| Formula | Space group | Case | Theory | Remark | Result |
|---|---|---|---|---|---|
| orthorhombic ordered W0.5Mo0.5SSe | Pmn21, orthorhombic | Sc substituting for W (Sc_W), site fraction 1/4 | mBEEF | doubtful: the moment doesn't fit the electron count, so bands are partly filled on this k-mesh | net μ_spin per cell 2.078 μB; largest atomic spin magnetic moment 0.410 μB |
| monoclinic In5GaSe3S3 | Cm, monoclinic | nanosheet, number of layers: 2 | r2SCAN+D3(BJ) | doubtful | harmonic mean of the directional hole effective masses 3.195 m_e |
| monoclinic Ti4MoBi | C2/m, monoclinic | (110) surface plane, film thickness 12.9 Å | v2-sregTM | - | electron work function 3.97 eV |
| tetragonal ordered InAs0.5Sb0.5 | P4/nmm, tetragonal | (100) surface plane, film thickness 11.3 Å | LDA | - | electronic density of states near the Fermi level (within about 0.2 eV) 0.427 states/eV per atom |
| monoclinic Ge5Te6 | C2/m, monoclinic | In substituting for Ge (In_Ge) (site 2 of 3), site fraction 1/15 | r2SCAN+rVV10 | - | lattice parameter a 7.063 Å; lattice parameter b 4.079 Å; c 21.07 Å; average distance from the dopant site to its 6 nearest neighbors 2.971 Å; relative change in volume per atom 1.107 % |
| triclinic PbCdSn2Se4 | P-1, triclinic | Sb substituting for Pb (Sb_Pb), site fraction 1/4 | r2SCAN+SOC | - | calculated largest Eg near the Fermi energy 0.299 eV; calculated occupied-unoccupied gap 0.000 eV |
| K2S2O5 | P21/m | (010) surface, 6.1 Å film | HISS | - | calculated band gap Eg 5.34 eV |
| BaSr4Ca8 | C2/m | - | MACE-MPA-0 (machine-learned potential) | - | bulk elastic modulus 14 GPa |
| monoclinic Ta2NbW3C6 | Cm, monoclinic | neutral Ta vacancy (V_Ta) (site 2 of 2), calculated in a cell of 24 atoms | r2SCAN | - | average outward movement of the atoms coordinating the defect site 0.099 Å; largest atomic shift in the host crystal 0.114 Å |
| tetragonal ordered In0.2Ga0.8As0.4Sb0.6 | I-4m2, tetragonal | (100) surface plane, film thickness 8.5 Å | HSE06 | - | calculated lowest direct band-gap energy E_dir 0.924 eV |
| rock-salt SnTe | Fm-3m, cubic | Cr substituting for Sn (Cr_Sn), site fraction 1/16 | r2SCAN | - | substitution energy 0.36 eV |
| monoclinic ordered ZrTaSe3.5S0.5 | Pm, monoclinic | small pair separation | r2SCAN+D3(BJ) | - | electronic density of states near the Fermi level (within about 0.4 eV) 0.361 states/eV per atom |
| trigonal Hf2VC3 | P-3m1, trigonal | Ge substituting for C (Ge_C) (next to 3 Hf and 3 V), site fraction 1/12 | SevenNet-0 (machine-learned potential) | - | substitution energy 1.13 eV |
| LaY3Bi2AsTe | C2/m | - | MACE-MPA-0 (machine-learned potential) | - | bulk elastic modulus 56 GPa |
| tetragonal Ag2GaBS4 | I-4, tetragonal | (100) surface plane, film thickness 13.7 Å | r2SCAN | - | calculated lowest direct band-gap energy E_dir 1.707 eV |
| monoclinic HfS3 | P21/m, monoclinic | Nb substituting for Hf (Nb_Hf), site fraction 1/12 | rVV10 | doubtful | substitution energy 1.80 eV |
| PtIn2 | I4/mcm | (101) surface, 10.6 Å film | PBEsol | doubtful | electronic density of states near the Fermi level (within about 0.2 eV) 0.456 states/eV per atom |
| orthorhombic ordered CaAl3.5Ga0.5 | C222, orthorhombic | - | HISS | doubtful: it includes the strain energy of another functional's geometry | excess enthalpy over a mechanical mixture of I4/mmm CaAl4 and I4/mmm CaGa4 8.584 meV/atom |
| rhombohedral LaTlSSe | R3m, rhombohedral | (11-20) surface plane, film thickness 4.3 Å | HSE06 | - | calculated lowest direct band-gap energy E_dir 3.167 eV |
| triclinic ordered In0.5Ga0.5AlBP3 | P1, triclinic | - | r2SCAN | - | bulk elastic modulus 100 GPa |
| monoclinic Fe2Ni5 | C2/c, monoclinic | (110) surface plane, film thickness 8.0 Å | r2SCAN+rVV10 | - | electronic density of states near the Fermi level (within about 0.2 eV) 0.730 states/eV per atom; spin polarization around the Fermi energy -60.21 %; largest atomic spin magnetic moment 3.197 μB |
| fergusonite GdNbO4 | - | - | PBEsol | - | E_f -3.21 eV per atom |
| rhombohedral La6NbO12 | R-3, rhombohedral | (10-11) surface plane, film thickness 13.2 Å | r2SCAN | - | electronic density of states near the Fermi level (within about 0.2 eV) 0.456 states/eV per atom |
| tetragonal Hf2Ta3Nb2C7 | I4mm, tetragonal | - | MACE-MPA-0 (machine-learned potential) | - | stiffness matrix element C44 185.3 GPa; Poisson's ratio νH in the Hill approximation 0.235 |